[rev-vdW-DF2] Al(N(CH3)2)2(CH3) adsorbed on Al-terminated D023-ZrAl3(110): shortest Al(adsorbate)–Al(surface) bond length = 2.86 angstrom, shortest Al–Zr bond length between adsorbate and surface = 3.05 angstrom, shortest N–Al bond length between adsorbate and surface = 2.01 angstrom, d_Al–C of the adsorbed species = 1.99 angstrom, longest Al–N bond in the adsorbed species = 2.04 angstrom, d_C–N of the adsorbed species = 1.48 angstrom